Calculated properties

PBEsol on HSE06 geometries predicts that F on O's site next to Hf on Zr's site in monoclinic ZrO2 (P21/c) (charge 0, spin 1/2, on the O site with 3 Zr at a mean 2.09 Å, about C1 symmetry, nucleus: F with 1 Hf at 2.12 Å and 2 Zr at 2.23 to 2.29 Å, part of the defect, 2.23 Å from the atom with the most spin) (remark: in a test radical the isotropic part was over 25% off the all-electron value) has a Fermi contact hyperfine constant for ¹⁹F of 9.69 MHz and a ¹⁹F axial hyperfine parameter (A∥ − a$_{iso}$)/2 of 16.7 MHz.